DFT results

With DFT (r2SCAN), we obtain for an O atom (bonded to 2 In and 1 Zn; 3.31 Å from the defect) at an O vacancy (charge 0; the missing O was bonded to 2 In and 1 Ga; nearest metals In at 1.4 Å, Ga at 1.7 Å, In at 2.2 Å, Ga at 3.7 Å and Ga at 3.7 Å) in amorphous-phase InGaZnO4 (remark: such values missed their lab check; a learned potential made the glass) a quadrupole coupling C_Q of ¹⁷O of 4.95 MHz and a field-gradient asymmetry η of 0.33.